DFT results

intermetallic FeRuRhSn (F-43m) by DFT-r2SCAN => mean atoms-in-molecules (AIM) charge on Fe 0.68 e, mean atoms-in-molecules (AIM) charge on Ru -0.60 e, mean atoms-in-molecules (AIM) charge on Rh -0.73 e, mean atoms-in-molecules (AIM) charge on Sn 0.65 e
iron indium aluminum fluoride FeInAlF6 (C2) by r²SCAN+U => magnetic moment at the Fe site 3.50 μ_B
titanium tantalum boride TiTa4B6 (Cmmm) by DFT-r2SCAN => real relative permittivity (n² − k²) at 633 nm -0.88, ε2 at 633 nm 21
intermetallic VZnGa (P4/nmm) by DFT-r2SCAN => mean interband ε″ (800–2500 nm) 27
Sr2DyCu2GaO7 (Ima2) by r²SCAN+U => number of 5d electrons per dysprosium atom in filled states 1.2, occupied Dy 5d band center relative to the valence band maximum -3.46 eV, number of 3d electrons per copper atom in filled states 9.2, occupied Cu 3d band center relative to the valence band maximum -3.76 eV, number of 4s electrons per gallium atom in filled states 0.5, occupied Ga 4s band center relative to the valence band maximum -5.63 eV
intermetallic Ti4NbCo (P4/mmm) by DFT-r2SCAN => volume 16.0 Å³ per atom
scandium manganese iron germanide ScMnFeGe2 (I-4m2) by DFT-r2SCAN => rigidity modulus 53.1 GPa, Young's modulus E 135 GPa, Poisson's ratio ν 0.27, ρ_calc 6.36 g/cm³, B 95.2 GPa, universal elastic anisotropy index 0.72
Li5NpN4 (Immm) by DFT-r2SCAN => mean atoms-in-molecules (AIM) charge on Li 0.87 e, mean atoms-in-molecules (AIM) charge on Np 2.27 e, mean atoms-in-molecules (AIM) charge on N -1.65 e